DFT results

compound, space group, theory, remark, atomic volume [Å³ per atom]
triclinic Fe₂WMo₅S₈, "P1, #1", GGA-PBEsol, -, 16
tetragonal Ca₄GeS₅, "I4, #79", PET-OMAD-S (machine-learned potential), -, 22
monoclinic Mo₁₀NbTa, "C2/m, #12", r²SCAN+SOC, -, 16
monoclinic Sc₂SiGeO₇, "P2₁, #4", r²SCAN, -, 12
Cs2TlAs, P21/m, PET-OMat-S (machine-learned potential), -, 45
orthorhombic PdNi₂Co₂Si₁₀, "Imm2, #44", r²SCAN, -, 13
orthorhombic Cd₂SeTe, "Pmn2₁, #31", BLYP, -, 35
TiNH, P4/nmm, r²SCAN, -, 10
monoclinic Pt₄Hf₂Mg₂SbAs₃, "C2, #5", r²SCAN, -, 20
orthorhombic Cd₅S₂Se₃, "Imm2, #44", PET-MAD-S 1.6 (machine-learned potential), -, 27
rhombohedral Ga₄AlZn₃, "R-3m, #166", HISS, -, 17
orthorhombic Ru₅Fe₃Ir, "Imm2, #44", r²SCAN, doubtful, 13
orthorhombic InAl₅Rh₂Y₆Ge₄, "Amm2, #38", PET-OMAD-S (machine-learned potential), -, 20
ZnCdSn6Te8, I4/mmm, r²SCAN, -, 31
orthorhombic W₃VNb₄, "Cmmm, #65", r²SCAN, -, 16
monoclinic HfTlS₂Cl, "P2₁/m, #11", HSE06, -, 27